DFT results

LiZrCuAu3 (R3m) was studied in LDA, where its density of states within about 0.4 eV of the Fermi level equals 0.605 states/eV per atom. A neutral Zn vacancy (site 3 of 4) in Ca3LaZn8 (P3) (36-atom cell) was studied in r2SCAN+SOC, where its density of states within about 0.4 eV of the Fermi level equals 0.466 states/eV per atom. Bi substituting for Sb in Pd2SbTe3 (P-3) (1 in 6) was studied in LAK, where its density of states within about 0.4 eV of the Fermi level equals 0.439 states/eV per atom. the Nb4Mo3Cr (110) surface (P4/mmm) (film 9.0 angstroms in thickness) was studied in SOGGA (remark: doubtful: it includes the strain energy of another functional's geometry), where its surface energy equals 2.91 J/m2.